DFT results

crystal  space group  functional  result
HfZrCr<sub>4</sub>  F-43m, #216  MS2  mean density of states in a window of roughly ±0.4 eV centred on E<sub>F</sub> 0.811 states/eV per atom
Fe<sub>10</sub>CoNi  P-1, #2  TM  mean density of states in a window of roughly ±0.4 eV centred on E<sub>F</sub> 0.693 states/eV per atom; electron spin polarization in an energy window around E<sub>F</sub> -28.23 %; max. atomic spin moment m<sub>s</sub> 2.619 Bohr magnetons